First-principles data

crystal & symmetry & system & theory & remark & result \\
\hline
Bi8Fe5Cr3O24 & P1 & - & r2SCAN+U & - & site magnetic moment (max.) 3.92 μ_B; saturation magnetization 0.05 T; energy of the lowest non-ferromagnetic order relative to the ferromagnetic state -86 meV per magnetic atom \\
AlTaO4 & C2/m & - & DFT (r2SCAN) & - & B0 202 GPa \\
TiVO3 & R3c & temperature: 300 & Boltzmann equation in r2SCAN & without scattering by spins & mean κ_lat at room temperature obtained by solving the phonon Boltzmann equation with r2SCAN force constants 16.26 W m⁻¹ K⁻¹; lattice thermal conductivity along the least conductive direction at room temperature (BTE, r2SCAN) 14.86 W m⁻¹ K⁻¹; κL,max/κL,min at room temperature (r2SCAN, BTE) 1.28 \\
MoB (105) & I41/amd & - & DFT (r2SCAN) & - & γ_surf 3.09 J/m2 \\
HfIr3B4 & P63/m & - & DFT (r2SCAN) & - & crystallographic density Dx 15.20 g/cm³; signed distance to the hull of all other phases (positive above) 20 meV per atom; cohesion energy 7.12 eV/atom; DOS at the Fermi level 0.29 per eV per atom \\
NaLiBa2B2S6 & P21/c & - & hybrid DFT (HSE06) & - & net spin moment 0.00 μ_B/atom \\
Sn3GeSe4 & Pm & - & r2SCAN+rVV10 & - & enthalpy of formation -0.41 eV/atom \\
BaCuO2 & Cmcm & - & r2SCAN+U & - & signed distance to the hull of all other phases (positive above) -25 meV per atom \\
BiGaO3 & R3c & - & DFT (r2SCAN) & - & B0 117 GPa \\
Ca2Rh3In (10-10) & P63/mmc & - & DFT (r2SCAN) & - & E_vac − EF 3.13 eV \\
Zn2GeP2Te & I-4m2 & - & r2SCAN+rVV10 & - & crystallographic density Dx 4.89 g/cm³; signed distance to the hull of all other phases (positive above) 66 meV per atom; cohesion energy 3.14 eV/atom \\
Cu2SiTe3 & Cc & temperature: 300 & Boltzmann equation in r2SCAN & - & mean κ_lat at room temperature obtained by solving the phonon Boltzmann equation with r2SCAN force constants 6.16 W m⁻¹ K⁻¹; lattice thermal conductivity along the least conductive direction at room temperature (BTE, r2SCAN) 6.04 W m⁻¹ K⁻¹; κL,max/κL,min at room temperature (r2SCAN, BTE) 1.05; mean ratio of phonon line width to phonon frequency at room temperature (DFT-BTE, r2SCAN) 1.32 % \\